First-principles data

According to r2SCAN, juangodoyite CuNa2C2O6 (No. 14) has a largest local magnetic moment (spin contribution) of 0.639 μ_B. According to PBEsol, Re incorporated on the Sn sublattice in La₂Sn₂O₇ pyrochlore (1 out of 8) (remark: doubtful: two programs disagree under PBEsol) has a largest local magnetic moment (spin contribution) of 1.664 μ_B. At the PBEsol level, Ir substituting for Ti in LiNbO3-type ZnTiO3 (R3c) (1 in 8) (remark: doubtful: differences from other cells or methods may come from unequal k-meshes, smearings or other settings) shows a largest local magnetic moment (spin contribution) of 0.484 μ_B. At the HSE06 level, a manganese atom occupying an iron lattice site (Mn(Fe)) in D019 GaFe3 (1 out of 18) shows a largest local magnetic moment (spin contribution) of 3.738 μ_B. According to r2SCAN, Mo substituting for Te in alpha-TeO2 (P41212) (12.5% Mo) (remark: doubtful: differences from other cells or methods may come from unequal k-meshes, smearings or other settings) has a largest local magnetic moment (spin contribution) of 1.187 μ_B. At the HSE06 level, MnRbCs2O4 (100) (No. 44) (d_slab = 9.4 Å) shows a largest local magnetic moment (spin contribution) of 1.648 μ_B. According to r2SCAN, Co3Mn (0001) (No. 166) (d_slab = 9.9 Å) (remark: doubtful: the result may owe much to the strain of another method's geometry) has a largest local magnetic moment (spin contribution) of 3.489 μ_B. According to mBEEF, an indium atom occupying a titanium lattice site (In(Ti)) in calcium fluorotitanate (CaTiF6) (No. 148) (1 out of 4) has a largest local magnetic moment (spin contribution) of 0.122 μ_B.